Computed values

We ran DFT-PBEsol on trigonal CdZn<sub>7</sub>S<sub>6</sub>Te<sub>2</sub> (#156) and found that its lattice parameter along the a axis is 3.954 Å, its c-axis lattice parameter is 25.97 Å, its ρ<sub>calc</sub> is 4.805 g/cm3, its average nearest-neighbor distance is 2.367 Å, its shortest Zn nearest-neighbour distance is 2.300 Å and its longest Zn bond length in the first coordination shell is 2.618 Å.